- AlBAs2 (P-4m2), -1% biaxial strain in the (001) plane: PBEsol on HSE06 bands + SOC hole mobility at 300 K averaged over directions in the strained plane 988.6 cm²/Vs
- wurtzite InN (P63mc), +2.4% biaxial strain in the (0001) plane: PBEsol on HSE06 bands + SOC (remark: doubtful) hole mobility at 300 K averaged over directions in the strained plane 49.16 cm²/Vs; vs experiment: unstrained InN (wurtzite, P63mc): hole mobility 30 cm²/(V s) (300 K)
- ordered AlP0.5As0.5 (P-4m2, #115), +1.5% biaxial strain in the (001) plane: PBEsol on HSE06 bands + SOC hole mobility at 300 K averaged over directions in the strained plane 176.3 cm²/Vs